Simulation summary

We ran RPBE//rev-vdW-DF2 on the reaction Ru(CH3NC(CH3)NCH2)* → Ru* + CH3NC(CH3)NCH2* on Ru(10-15) (remark: this method puts whole depositions too far uphill) and found that its reaction energy for separately adsorbed reactants and products is 0.15 eV.

We ran rev-vdW-DF2//r2SCAN+rVV10 on the reaction Ru(PhEt)(Et-chd) → Ru(PhEt)* + Et-chd (Ru(PhEt)(Et-chd) = (1-ethyl-1,4-cyclohexadiene)(ethylbenzene)ruthenium) at a full inhibitor layer of acetylacetone (enol) (bound by Hacac + NH2* → C5H7O2* + NH3; 3.4 per nm²), less one molecule per cell, on a-Si₃N₄ with 4.3 NH₂/nm² and 4.3 NH/nm² (1.16 nm² surface unit cell) (remark: not checked against measurements; its edge-sharing tetrahedra may be unusually reactive; one patch of a glass that a learned potential made; the slab has a lower form) and found that its reaction energy from the separated reactants to the separated products is 2.31 eV.

When the cleavage of adsorbed TaNCl into adsorbed TaCl and one N adatom on the N-terminated (10-11) face of epsilon-TaN is calculated with rev-vdW-DF2 (remark: this method puts whole depositions too far uphill), the reaction energy for separately adsorbed reactants and products is 0.95 eV.

When the reaction Al(C2H5)2Cl* → Al(C2H5)2* + Cl* on Al/Sc-terminated Al3Sc(111) is calculated with RPBE//rev-vdW-DF2 (remark: this method puts whole depositions too far uphill), the reaction energy for separately adsorbed reactants and products is -0.09 eV.